DFT results

## monoclinic GaAlO3 (C2/m), (20-1) surface, ending in Ga over O
r²SCAN results
position of filled surface states above the valence band edge: 0.48 eV
direction-averaged surface stress (tensile positive): -2.4 N/m

## nickel phosphorus triselenide (C2/m, monoclinic), (130) face, 2 Se termination above Se
r2SCAN+rVV10 results
position of filled surface states above the valence band edge: 0.17 eV
energy of the lowest unoccupied surface state below the CBM: 0.61 eV
direction-averaged surface stress (tensile positive): 1.1 N/m

## orthorhombic distrontium silicide (Pnma, orthorhombic), (100) face, Sr termination above Sr and 2 Si
r²SCAN results
position of filled surface states above the valence band edge: 0.13 eV
direction-averaged surface stress (tensile positive): 1.1 N/m

## CaSnTeO6 (P-31c), (10-10) surface, ending in Sn (out of SnTe) over 2 O, 2 O, Te (out of SnTe) and 2 O
r²SCAN results
position of filled surface states above the valence band edge: 1.00 eV
energy of the lowest unoccupied surface state below the CBM: 2.26 eV
direction-averaged surface stress (tensile positive): -0.6 N/m

## Pr(HF)(BF4)2F (P21/m, monoclinic), (001) face, a half layer of F termination above F
r²SCAN results
remark: 4f levels left out
position of filled surface states above the valence band edge: 0.92 eV
direction-averaged surface stress (tensile positive): 0.1 N/m

## strontium aluminum ruthenium oxide Sr4AlRuO8 (Cmmm, orthorhombic), (101) face, Sr4AlRuO8 termination above Sr4AlRuO8
r²SCAN results
position of filled surface states above the valence band edge: 0.77 eV
energy of the lowest unoccupied surface state below the CBM: 0.11 eV
direction-averaged surface stress (tensile positive): 1.8 N/m

## BaSr5O6 (C2/m), (111) surface, ending in Sr2O2 over BaSrO2
r²SCAN results
position of filled surface states above the valence band edge: 0.22 eV
energy of the lowest unoccupied surface state below the CBM: 0.60 eV
direction-averaged surface stress (tensile positive): 0.6 N/m

## Cs3CdCl5 (I4/mcm), (100) surface, ending in CsCl2 over CsCdCl
r2SCAN+rVV10 results
position of filled surface states above the valence band edge: 0.10 eV
direction-averaged surface stress (tensile positive): 0.2 N/m

## La3GaOS5 (Pnma, orthorhombic), (101) face, LaGaS2 termination above S
r²SCAN results
position of filled surface states above the valence band edge: 0.35 eV
energy of the lowest unoccupied surface state below the CBM: 1.04 eV
direction-averaged surface stress (tensile positive): -0.1 N/m

## C3H5LiO4 (P21/c, monoclinic), (10-2) face, a half layer of H termination above LiO
r2SCAN+rVV10 results
position of filled surface states above the valence band edge: 0.52 eV
direction-averaged surface stress (tensile positive): 0.0 N/m

## strontium calcium tin oxide SrCaSn2O6 (Pmn21, orthorhombic), (010) face, 2 O termination above Ca
r²SCAN results
position of filled surface states above the valence band edge: 0.61 eV
energy of the lowest unoccupied surface state below the CBM: 0.15 eV
direction-averaged surface stress (tensile positive): 0.3 N/m

## T′-lanthanum copper oxide, (103) face, a half layer of O termination above O and La
r²SCAN results
position of filled surface states above the valence band edge: 0.12 eV
direction-averaged surface stress (tensile positive): 0.9 N/m

## bismuth copper selenium oxide (P4/nmm, tetragonal), (102) face, CuO termination above Se
r²SCAN results
position of filled surface states above the valence band edge: 0.40 eV
direction-averaged surface stress (tensile positive): 0.4 N/m

## MnTi4(PO4)6 (R-3), (0001) surface, ending in Ti over 3 O
r2SCAN+U results
position of filled surface states above the valence band edge: 1.38 eV
direction-averaged surface stress (tensile positive): -2.3 N/m

## iron chromium oxide FeCrO3 (R-3, rhombohedral), (10-11) face, O termination above Fe
r2SCAN+U results
position of filled surface states above the valence band edge: 0.86 eV
direction-averaged surface stress (tensile positive): 0.5 N/m

## Sr3In2P4 (Pnnm), (110) surface, ending in P over In, Sr and P
r2SCAN+rVV10 results
position of filled surface states above the valence band edge: 0.29 eV
direction-averaged surface stress (tensile positive): 0.1 N/m

## ZnSO4 (Pnma), (011) surface, ending in half a plane of ZnO2 over O
r²SCAN results
position of filled surface states above the valence band edge: 0.34 eV
direction-averaged surface stress (tensile positive): -0.4 N/m

## WSiO5 (C2/c, monoclinic), (10-1) face, a half layer of SiO termination above O
r²SCAN results
position of filled surface states above the valence band edge: 0.43 eV
direction-averaged surface stress (tensile positive): -0.9 N/m

## BaSc2(SeO3)4 (P-1, triclinic), (001) face, a half layer of BaSc termination above 2 O
r²SCAN results
position of filled surface states above the valence band edge: 0.12 eV
energy of the lowest unoccupied surface state below the CBM: 0.14 eV
direction-averaged surface stress (tensile positive): 0.7 N/m

## BiMg2O2(PO4) (Cmcm), (110) surface, ending in MgO over 2 O
r²SCAN results
position of filled surface states above the valence band edge: 0.90 eV
energy of the lowest unoccupied surface state below the CBM: 0.42 eV
direction-averaged surface stress (tensile positive): 0.1 N/m

## yttrium scandium oxide Y3ScO6 (Ia-3, cubic), (201) face, Y termination above YO2
r²SCAN results
position of filled surface states above the valence band edge: 1.08 eV
energy of the lowest unoccupied surface state below the CBM: 0.92 eV
direction-averaged surface stress (tensile positive): -0.4 N/m

## barium tin sulfide BaSn2S5 (Pccn, orthorhombic), (010) face, a half layer of BaS termination above S
r2SCAN+rVV10 results
position of filled surface states above the valence band edge: 0.30 eV
energy of the lowest unoccupied surface state below the CBM: 0.26 eV
direction-averaged surface stress (tensile positive): 0.7 N/m

## lutetium orthoniobate (P2/c, monoclinic), (11-1) face, O termination above 2 O
r²SCAN results
position of filled surface states above the valence band edge: 0.18 eV
direction-averaged surface stress (tensile positive): 2.6 N/m

## calcium lanthanum iron oxide CaLaFe2O6 (Pmn21, orthorhombic), (010) face, 2 O termination above Ca
r²SCAN results
position of filled surface states above the valence band edge: 0.19 eV
direction-averaged surface stress (tensile positive): -0.1 N/m

## zinc palladium fluoride ZnPdF6 (R-3, rhombohedral), (10-11) face, a half layer of Zn termination above F
r²SCAN results
position of filled surface states above the valence band edge: 0.88 eV
direction-averaged surface stress (tensile positive): -1.1 N/m

## Ba2IrO5 (Pnma), (101) surface, ending in 2 O over Ba
r²SCAN results
position of filled surface states above the valence band edge: 0.44 eV
energy of the lowest unoccupied surface state below the CBM: 0.17 eV
direction-averaged surface stress (tensile positive): 0.2 N/m

## hexagonal lanthanum tribromide, (21-30) face, 2 Br termination above Br and La
r2SCAN+rVV10 results
position of filled surface states above the valence band edge: 0.14 eV
direction-averaged surface stress (tensile positive): 0.6 N/m

## strontium vanadium oxide SrV4O10 (P-1, triclinic), (010) face, VO2 termination above O
r2SCAN+U results
position of filled surface states above the valence band edge: 0.28 eV
energy of the lowest unoccupied surface state below the CBM: 0.13 eV
direction-averaged surface stress (tensile positive): 1.5 N/m

## Lu6Ge4O17 (P2/c), (001) surface, ending in Lu over O and O
r²SCAN results
position of filled surface states above the valence band edge: 0.32 eV
energy of the lowest unoccupied surface state below the CBM: 0.50 eV
direction-averaged surface stress (tensile positive): 0.5 N/m

## strontium closo-dodecaborate (P31c, trigonal), (10-10) face, H termination above a half layer of H, BH and BH
r²SCAN results
position of filled surface states above the valence band edge: 0.45 eV
energy of the lowest unoccupied surface state below the CBM: 0.43 eV
direction-averaged surface stress (tensile positive): 0.0 N/m

## LaMnSbO6 (P312), (0001) surface, ending in half a plane of La over 3 O
r2SCAN+U results
position of filled surface states above the valence band edge: 0.54 eV
energy of the lowest unoccupied surface state below the CBM: 0.15 eV
direction-averaged surface stress (tensile positive): -1.6 N/m

## SrCuO2(O2) (P-1, triclinic), (100) face, O termination above O, O and Sr
r²SCAN results
position of filled surface states above the valence band edge: 0.20 eV
direction-averaged surface stress (tensile positive): 0.1 N/m